Simulation summary

r²SCAN gives Zn2PI (I-42d) an ε∞ of 6.54. r²SCAN gives Li2NaSb (Fm-3m) an ε∞ of 7.73. r²SCAN predicts that BPS4 (I222) has an ε∞ of 4.31. GGA-PBEsol predicts that InI (Cmcm) has an ε∞ of 11.18, a lowest optical phonon frequency at Γ of 24 1/cm, a highest Γ-point phonon frequency including LO–TO splitting of 105 1/cm and an average polar-mode frequency ⟨ω⟩ of 51 1/cm. As measured, it has an electronic permittivity of 7.7. r²SCAN gives ZrRb2As2 (I-42d) an ε∞ of 7.83. GGA-PBEsol predicts that K2Sn2O3 (R32) has an ε∞ of 5.21, a lowest optical phonon frequency at Γ of 17 1/cm, a highest Γ-point phonon frequency including LO–TO splitting of 710 1/cm and a frequency of K vibrating in phase with its periodic images of 119 1/cm. r²SCAN gives ZnSe2C2N2 (I-4) an ε∞ of 3.62. r²SCAN gives AgNd3SiSe7 (P63) an ε∞ of 8.00. r²SCAN predicts that V2O5 (P212121) has an ε∞ of 5.10, a lowest optic-mode frequency ω_opt,min of 46 1/cm, a highest Γ-point phonon frequency including LO–TO splitting of 1058 1/cm, a largest principal refractive index of 2.27 and a maximum principal-axis Born charge Z* for V of 7.68 e. In experiments on V2O5 (Pmmn), the electronic permittivity is 4. r²SCAN predicts that AuKSe (Cmcm) has an ε∞ of 4.85. r²SCAN gives AlLi3F6 (C2/m) an ε∞ of 1.92, a lowest optic-mode frequency ω_opt,min of -187 1/cm and a highest Γ-point phonon frequency including LO–TO splitting of 748 1/cm. r²SCAN predicts that Sc2Mo3O12 (Pbcn) has an ε∞ of 3.18, a lowest optic-mode frequency ω_opt,min of 26 1/cm, a highest Γ-point phonon frequency including LO–TO splitting of 1008 1/cm, a maximum principal-axis Born charge Z* for Sc of 5.83 e and a largest principal refractive index of 1.80.